First-principles data

A-site-ordered BaNdMn<sub>2</sub>O<sub>6</sub> was studied in r2SCAN+U, where its Ba 5d partial density of states at the Fermi level per eV per Ba atom equals 0.002, its Nd 5d partial density of states at the Fermi level per eV per Nd atom equals 0.003, its Mn 3d partial density of states at the Fermi level per eV per Mn atom equals 0.26 and its O 2p partial density of states at the Fermi level per eV per O atom equals 0.057.

Within r2SCAN meta-GGA, ZrAuB (Cmcm) is found to have a Zr 4d partial density of states at the Fermi level per eV per Zr atom of 0.50, an Au 5d partial density of states at the Fermi level per eV per Au atom of 0.060 and a B 2p partial density of states at the Fermi level per eV per B atom of 0.075.

Within r2SCAN meta-GGA, Au<sub>3</sub>ZnSb<sub>2</sub> (I4/mmm) is found to have an Au 5d partial density of states at the Fermi level per eV per Au atom of 0.11, a Zn 3d partial density of states at the Fermi level per eV per Zn atom of 0.004, a Sb 5s partial density of states at the Fermi level per eV per Sb atom of 0.031 and a Sb 5p partial density of states at the Fermi level per eV per Sb atom of 0.71.

Within r2SCAN meta-GGA, CaAg<sub>2</sub>Zn<sub>10</sub> (Fmmm) is found to have a Ca 3d partial density of states at the Fermi level per eV per Ca atom of 0.95, an Ag 4d partial density of states at the Fermi level per eV per Ag atom of 0.048 and a Zn 3d partial density of states at the Fermi level per eV per Zn atom of 0.007.

Within r2SCAN+rVV10, V<sub>2</sub>CTe<sub>2</sub> (R-3m) is found to have a V 3d partial density of states at the Fermi level per eV per V atom of 0.79, a C 2p partial density of states at the Fermi level per eV per C atom of 0.036, a Te 5s partial density of states at the Fermi level per eV per Te atom of 0.007 and a Te 5p partial density of states at the Fermi level per eV per Te atom of 0.21.

TiMn2AlC2 (P63/mmc) was studied in r2SCAN meta-GGA, where its Ti 3d partial density of states at the Fermi level per eV per Ti atom equals 0.62, its Mn 3d partial density of states at the Fermi level per eV per Mn atom equals 0.73, its Al 3p partial density of states at the Fermi level per eV per Al atom equals 0.14 and its C 2p partial density of states at the Fermi level per eV per C atom equals 0.087.

Within r2SCAN meta-GGA, NbPd5Zn (P4/mmm) is found to have a Nb 4d partial density of states at the Fermi level per eV per Nb atom of 0.45, a Pd 4d partial density of states at the Fermi level per eV per Pd atom of 0.075 and a Zn 3d partial density of states at the Fermi level per eV per Zn atom of 0.005.

Pd<sub>3</sub>AuGa<sub>2</sub> (Ibam) was studied in r2SCAN meta-GGA, where its Pd 4d partial density of states at the Fermi level per eV per Pd atom equals 0.16, its Au 5d partial density of states at the Fermi level per eV per Au atom equals 0.068, its Ga 4s partial density of states at the Fermi level per eV per Ga atom equals 0.10 and its Ga 4p partial density of states at the Fermi level per eV per Ga atom equals 0.28.

Within r2SCAN meta-GGA, CaAg<sub>3</sub>O(PO<sub>4</sub>)<sub>3</sub> (P2<sub>1</sub>/m) is found to have an Ag 4d partial density of states at the Fermi level per eV per Ag atom of 0.30, a Ca 3d partial density of states at the Fermi level per eV per Ca atom of 0.009, a P 3p partial density of states at the Fermi level per eV per P atom of 0.007 and an O 2p partial density of states at the Fermi level per eV per O atom of 0.15.

Within r2SCAN meta-GGA, Nb<sub>2</sub>MoRh<sub>9</sub> (P4/mmm) is found to have a Nb 4d partial density of states at the Fermi level per eV per Nb atom of 0.27, a Mo 4d partial density of states at the Fermi level per eV per Mo atom of 0.52 and a Rh 4d partial density of states at the Fermi level per eV per Rh atom of 0.55.

Within r2SCAN meta-GGA, Hf<sub>3</sub>ZnN (Cmcm) is found to have a Hf 5d partial density of states at the Fermi level per eV per Hf atom of 0.85, a Zn 3d partial density of states at the Fermi level per eV per Zn atom of 0.035 and a N 2p partial density of states at the Fermi level per eV per N atom of 0.048.

Ca<sub>3</sub>Au<sub>4</sub>Ga<sub>7</sub> (C2/m) was studied in r2SCAN meta-GGA, where its Ca 3d partial density of states at the Fermi level per eV per Ca atom equals 0.35, its Au 5d partial density of states at the Fermi level per eV per Au atom equals 0.074, its Ga 4s partial density of states at the Fermi level per eV per Ga atom equals 0.060 and its Ga 4p partial density of states at the Fermi level per eV per Ga atom equals 0.34.